Calculations on La₆TaO₁₂ (space group R3̄) with DFT (r2SCAN) yield a density of 6.56 g/cm³, an energy above competing phases of 50 meV/atom, a cohesive energy of 6.98 eV/atom and a states at Fermi level of 0.52 per eV per atom. Measurements on InTe (tetragonal, I4/mcm) find a density of 6.29 g/cm³. With DFT (r2SCAN), we obtain for InTe (space group P6₃/mmc) a density of 5.35 g/cm³, an energy above competing phases of -53 meV/atom and a cohesive energy of 2.81 eV/atom. Calculations on the KIr₃O₆(001) surface (space group Cmcm) with DFT (r2SCAN) yield a work function of 2.5 eV. With r2SCAN+rVV10, we obtain for MgIn₃As₃Te (space group R3m) a density of 5.11 g/cm³, an energy above competing phases of 34 meV/atom and a cohesive energy of 3.17 eV/atom. With DFT (r2SCAN), we obtain for Be₃ScN₃ (space group P6₃/mmc) a density of 3.33 g/cm³, an energy above competing phases of 87 meV/atom and a cohesive energy of 5.66 eV/atom. With DFT (r2SCAN), we obtain for Cu₃VSe₄ (space group P4̄3m) a formation energy of -0.6 eV per atom. With DFT (r2SCAN), we obtain for Bi₇Cu₁₁Sb₅S₂₃ (space group Pm) a bulk modulus of 47 GPa. Calculations on Cs3AgTe (space group Pnma) with r2SCAN+rVV10 yield a computed band gap of 1.8 eV. Calculations on the NbV₇F₁₆(010) surface (space group Immm) with r2SCAN+U yield a surface energy of 0.8 J/m². Calculations on RhPSe (space group P2₁3) with r2SCAN+rVV10 yield a bulk modulus of 165 GPa. With DFT (r2SCAN), we obtain for Cs₂Rb₆K₆Si₄Te₃F₂₄ (space group R3̄m) a formation energy of -3.0 eV per atom. With DFT (r2SCAN), we obtain for CuGe2N3 (space group Cmc21) an electronic permittivity by r2SCAN of 5.68. Calculations on Ta₅Nb₇ (space group Cmmm) with DFT (r2SCAN) yield a mean energy of a set of vacancies of 2.71 eV. Calculations on the Hf₈N(100) surface (space group Pnnm) with DFT (r2SCAN) yield a surface energy of 2.1 J/m². With DFT (r2SCAN), we obtain for Hg₂Zn₃GeP₂Se₄ (space group P4̄m2) a formation energy of -0.4 eV per atom. Calculations on OsAlSb (space group Cmce) with r2SCAN+rVV10 yield a density of 10.18 g/cm³, an energy above competing phases of 331 meV/atom, a cohesive energy of 5.05 eV/atom and a states at Fermi level of 0.15 per eV per atom. Calculations on Li₃Zn₄NbSe₄S₄ (space group P4̄) with DFT (r2SCAN) yield a computed band gap of 1.5 eV. With DFT (r2SCAN), we obtain for the L21 TiMnCo₂(110) surface a work function of 4.7 eV. Calculations on the Ti₂TcFe(101) surface (space group P4/mmm) with DFT (r2SCAN) yield a surface energy of 2.7 J/m². Calculations on Al₃V₃O₈ (space group R3̄m) with DFT (r2SCAN) yield an energy above competing phases of 20 meV/atom and a states at Fermi level of 0.21 per eV per atom. Calculations on MgAs2O6 (space group P-31m) with r2SCAN+rVV10 yield a net magnetic moment of 0.0 μB per atom. Calculations on the CuNiF₆(011̄2) surface (space group R3̄) with r2SCAN+U+rVV10 yield a surface energy of 0.9 J/m². With HSEsol, we obtain for Be₄BO₄N (space group R3m) a computed least direct gap of 8.81 eV, a density of 3.19 g/cm³ and an energy above competing phases of 57 meV/atom. Calculations on Y₁₂ZrPd₁₂Sn₁₁ (space group Amm2) with DFT (r2SCAN) yield a density of 7.89 g/cm³, an energy above competing phases of 28 meV/atom, a cohesive energy of 4.83 eV/atom and a states at Fermi level of 0.43 per eV per atom. With DFT (r2SCAN), we obtain for the (101) face of BiMgO(PO₄) (space group P2₁/c) an ionization potential of 7.2 eV. With DFT (r2SCAN), we obtain for the Ti₆Hg₇N₃(0001) surface (space group R3̄m) a surface energy of 0.3 J/m². With r2SCAN+rVV10, we obtain for the Nb(SeO₃)F₃(112̄1) surface (space group P3) a surface energy of 0.6 J/m². Calculations on the P₄O₆(111̄) surface (space group P2₁/m) with r2SCAN+rVV10 (remark: perhaps lowered by a distortion) yield a surface energy of 0.1 J/m². With hybrid DFT (HSE06), we obtain for Mg2Pd5Si (space group Pbam) a computed band gap of 0.0 eV. With r2SCAN+rVV10, we obtain for KTaSeS (space group P6₃mc) a density of 6.57 g/cm³, an energy above competing phases of 66 meV/atom and a cohesive energy of 4.98 eV/atom. Calculations on Bi2O2SeCl (space group P4/nmm) with r2SCAN+rVV10 yield a formation energy of -1.1 eV per atom. Calculations on AgHgSI (space group P2₁2₁2₁) with r2SCAN+rVV10 yield a shear modulus of 7 GPa and a Young's modulus of 20 GPa.